Calculated properties

With DFT-r2SCAN, we obtain for Li on Ga's site next to Sn on Ga's site in wurtzite GaN (P63mc) a lowest energy found at a separation of 4.5 Å relative to the nearest-neighbor pair (charge state -1) of 0.29 eV.
With DFT-r2SCAN, we obtain for Ca on Hf's site next to Y on Hf's site in monoclinic HfO2 (P21/c) a lowest energy found at a separation of 4.54 Å relative to the nearest-neighbor pair (charge state -3) of -0.13 eV.